{"formula": "clean m-HfO2(001)", "case": "surface Hf atom (bonded to 4 O, and to 2 F of the adsorbate; 0.8 Å below the adsorbate-free surface's top heavy atom) beside reacted BF3 (split into BF2 (on Hf and O) and F (on Hf)), coverage 0.95 per nm²", "xc": "r²SCAN+rVV10", "remark": "the surface is metastable, as it has a lower form; other products may be lower", "shortest Hf-O bond distance [Å]": 1.91, "longest Hf–O bond length [Å]": 2.18, "distance from Hf to the nearest F atom of the adsorbate [Å]": 2.06, "longest surface–adsorbate Hf–F bond [Å]": 2.12}